{"compound": "tetragonal Fe₃Rh", "space_group": "P4/mmm", "method": "r2SCAN", "bulk modulus [GPa]": 202}
{"compound": "monoclinic ZrTiTe₄", "space_group": "P2/m", "method": "r²SCAN+D4", "bulk modulus [GPa]": 26}
{"compound": "monoclinic Cu₃SI", "space_group": "P2₁", "method": "r²SCAN+rVV10", "bulk modulus [GPa]": 34}
{"compound": "tetragonal AcHgBi₂", "space_group": "P4/nmm", "method": "r²SCAN+rVV10", "bulk modulus [GPa]": 54}
{"compound": "monoclinic Na₂Pb₃Br₈", "space_group": "C2/m", "method": "r²SCAN+rVV10", "bulk modulus [GPa]": 19}
{"compound": "triclinic Sc₅C₂Br₉", "space_group": "P-1", "method": "r2SCAN", "bulk modulus [GPa]": 20}
{"compound": "rhombohedral BaNi₄O₈", "space_group": "R-3m", "method": "r²SCAN+U+rVV10", "bulk modulus [GPa]": 101}
{"compound": "cubic Sc₂OsZn", "space_group": "Fm-3m", "method": "r2SCAN", "bulk modulus [GPa]": 129}
{"compound": "tetragonal Pd₅AgTe", "space_group": "P4/mmm", "method": "r2SCAN", "bulk modulus [GPa]": 142}
{"compound": "tetragonal HfPdCu", "space_group": "P4/nmm", "method": "r2SCAN", "bulk modulus [GPa]": 158}
{"compound": "orthorhombic AgTe₅", "space_group": "Cmcm", "method": "r²SCAN+D4", "bulk modulus [GPa]": 50}
{"compound": "cubic Sc₄Ir₇Ga₆", "space_group": "Im-3m", "method": "r²SCAN+rVV10", "bulk modulus [GPa]": 186}
{"compound": "SmYFe6", "space_group": "R3m", "method": "r2SCAN", "bulk modulus [GPa]": 105}
{"compound": "orthorhombic LaCu₂Al₄Si", "space_group": "Pmm2", "method": "r²SCAN+rVV10", "bulk modulus [GPa]": 96}
{"compound": "monoclinic CaBi₂O₄", "space_group": "C2/c", "method": "r2SCAN", "bulk modulus [GPa]": 31}
{"compound": "monoclinic Ti₆N₅", "space_group": "C2/m", "method": "PBEsol", "bulk modulus [GPa]": 250}
{"compound": "monoclinic BaCaV₂O₇", "space_group": "P2₁/c", "method": "r²SCAN+U", "bulk modulus [GPa]": 44}
{"compound": "Sr2ZnTeO6", "space_group": "P21/c", "method": "r2SCAN", "bulk modulus [GPa]": 139}
{"compound": "monoclinic Ga₃AsTeSe₂", "space_group": "Cm", "method": "r²SCAN+rVV10", "bulk modulus [GPa]": 45}
{"compound": "orthorhombic CdAsP", "space_group": "I2₁2₁2₁", "method": "r2SCAN", "bulk modulus [GPa]": 48}
{"compound": "Ag3Cd", "space_group": "I4/mmm", "method": "r²SCAN+rVV10", "bulk modulus [GPa]": 105}
{"compound": "rhombohedral Zr₃N₂", "space_group": "R-3c", "method": "PBEsol", "bulk modulus [GPa]": 212}
{"compound": "monoclinic NaVO₂F₂", "space_group": "P2₁", "method": "r²SCAN+rVV10", "bulk modulus [GPa]": 54}
{"compound": "tetragonal ScIr₂Ga₇", "space_group": "I4/mmm", "method": "r²SCAN+rVV10", "bulk modulus [GPa]": 116}
{"compound": "Np2Ir3Ga", "space_group": "P63/mmc", "method": "r2SCAN", "bulk modulus [GPa]": 176}
{"compound": "monoclinic Ba₂SiS₄", "space_group": "P2₁/m", "method": "r²SCAN+rVV10", "bulk modulus [GPa]": 35}
{"compound": "LaAlSi2", "space_group": "P-3m1", "method": "r2SCAN", "bulk modulus [GPa]": 79}
{"compound": "hexagonal Sc₃Co₇B₂", "space_group": "P6₃/mmc", "method": "r2SCAN", "bulk modulus [GPa]": 164}
{"compound": "monoclinic ScB₃O₆", "space_group": "C2", "method": "r2SCAN", "bulk modulus [GPa]": 80}
{"compound": "FeCrTeO6", "space_group": "P42nm", "method": "r²SCAN+rVV10", "bulk modulus [GPa]": 217}
{"compound": "CaZn11", "space_group": "I41/amd", "method": "r2SCAN", "bulk modulus [GPa]": 85}
{"compound": "LaSbS", "space_group": "Pnma", "method": "r2SCAN", "bulk modulus [GPa]": 71}